Computed values

compound; symmetry; case; theory; remark; log10 of the equilibrium pairing constant (the pairs' concentration over the product of the lone atoms', all per host atom, in dilute solution at 100 °C); log10 of the equilibrium pairing constant (the pairs' concentration over the product of the lone atoms', all per host atom, in dilute solution at 400 °C)
Cu (copper); Fm-3m, cubic; Mg-F complex formed by replacing two Cu atoms with one Mg and one F, 108-atom host supercell; RPBE on rescaled r2SCAN geometries; "not checked against measurements; only an order of magnitude, with no vibrational entropy"; 9.3; 5.0